DFT results

AlNb₂V₃ (space group R-3m, rhombohedral), ε_biax = +2.4% in the (11-20) plane; HSE; electronic density of states near the Fermi level (within about 0.2 eV) 0.772 states/eV per atom; energy difference ΔE with respect to the unstrained lattice 11.28 meV per atom; mean in-plane stress σ∥ (positive = tensile) 4.909 GPa
Ag2AuCu (space group P4/mmm); GGA-PBEsol; bulk modulus B0 143 GPa
N₃TiVW (space group P-6, hexagonal); MACE-MPA-0 (machine-learned potential); volume per atom 9.5 Å^3/atom
Sb₃Sc₄Se (space group Pm-3m, cubic); optB88-vdW; ΔEf -1.19 eV atom⁻¹
hexagonal yttrium disilicide, [1-100] axis strained uniaxially by +3.6%; r²SCAN; average lateral strain -1.865 %
BaCu₂Mg₂ (space group I4/mmm, tetragonal), [001] axis strained uniaxially by +0.75%; r²SCAN; calculated band-gap energy 0.00 eV
Au₃W (space group Pmmm, orthorhombic); EAM (force field) (remark: doubtful: it relaxed to a cell whose proportions differ from the given one's by over 8%; without LO-TO splitting); maximum zone-center phonon frequency (no LO-TO splitting) 129 cm-1
ordered Zn₀.₅Cd₀.₅Cu₂O₃ (space group Pmm2, orthorhombic); r²SCAN; calculated band-gap energy 0.00 eV
CaLi₂Na₂P₂ (space group R-3m, rhombohedral); GGA-PBEsol; crystal density 2.007 g cm⁻³; average distance from each atom to its closest neighbor 2.718 Å; unit-cell edge length a 4.372 Å; cell length c 24.27 Å; average distance from the Ca site to its 14 nearest neighbors 3.078 Å
Ca₂CdO₃ (space group P-3m1, trigonal); r²SCAN; volume per atom 13.6 Å^3/atom
dititanium nitride (Ti₂N) (space group P-3m1, trigonal), +2.4% [11-20]/[1-100] shear strain; MS-B86bl; calculated band-gap energy 0.00 eV
Bi₄P₂S₃ (space group P-3m1, trigonal); rVV10; calculated band-gap energy 0.56 eV